When the reaction MeOH → OMe* + H* (dissociative adsorption) on bare RuO2(110) facet (slab model with a 1.18 nm² lateral cell) is calculated with RPBE//r2SCAN+rVV10 (remark: r2SCAN+rVV10 missed its lab check on barriers; its electronic state is in doubt; r2SCAN+rVV10's magnetism here may be an artefact), the transition-state energy relative to the adsorbed state is 0.14 eV, the E_TS − E(separated reactants) is -0.54 eV and the reverse barrier is 0.22 eV.